Crystal, Case, Method, Remark, ¹⁷⁷Hf Fermi contact hyperfine interaction [MHz], Dipolar ¹⁷⁷Hf hyperfine coupling constant T (A∥ = a_iso + 2T) [MHz]
baddeleyite-type hafnium oxide, "Sc incorporated on the Hf sublattice adjacent to C incorporated on the O sublattice, charge +1, spin 1, on the O site with 3 Hf at a mean 2.08 Å, about C1 symmetry, nucleus: Hf with 6 O at 2.04 to 2.27 Å and 1 C at 2.46 Å, 2.46 Å from the atom with the most spin", HSE, the ground state is unsure; the isotropic part lacks core polarization, 49.9, 4.76